Simulation summary

At the r2SCAN+rVV10 level, a single Cl adatom on monolayer 1T-PtSe2 (remark: may depend on the cell and k-mesh) shows a nearest-neighbor Se distance at the saddle point of the minimum-barrier hop of 2.80 Å, a perpendicular height at the transition state for the most favourable hop, referenced to the clean surface's highest atom of 2.00 Å, a Bader charge at the transition state for the most favourable hop of -0.45 e and an abs(ms) of the adatom from Hirshfeld partitioning, saddle point of the lowest-barrier hop of 0.24 μ_B.
According to r2SCAN+rVV10, a single Ta adatom on monolayer MoSe2 has a nearest-neighbor Se distance at the saddle point of the minimum-barrier hop of 2.48 Å, a perpendicular height at the transition state for the most favourable hop, referenced to the clean surface's highest atom of 1.75 Å, a Bader charge at the transition state for the most favourable hop of 0.73 e and an abs(ms) of the adatom from Hirshfeld partitioning, saddle point of the lowest-barrier hop of 3.22 μ_B.